## C4HfTi5 (C2/m), Be_i defect
r²SCAN results
binding energy of one added Be atom: -1.16 eV
volume that one added Be atom takes up: 7.6 Å³
change of the cell's net moment with one Be atom added: 0.00 μB

## Al2GaTi(111) slab (P4/mmm)
r²SCAN results
surface energy: 0.87 J/m2

## Sc5N4 (C2/m)
r²SCAN results
density: 4.04 g/cm³
cohesive energy: 6.32 eV/atom
states at Fermi level: 0.223 per eV per atom

## AsInSeZn (Pmn2_1)
r2SCAN+rVV10 results
volume: 25.3 Å³/atom

## Al2FeIr (P4/mmm)
r²SCAN results
net magnetic moment: 0.00 μB/atom

## Se4Ti11(100) slab (C2/m)
r²SCAN results
remark: perhaps lowered by a distortion
surface energy: 1.47 J/m2

## Cu4La (I-4m2)
r2SCAN, from the Fermi surface results
mean plasma frequency: 1.84 eV

## KTl2CuO2 (Pnnm)
optB88-vdW results
density: 6.56 g/cm³
energy above competing phases: 37 meV/atom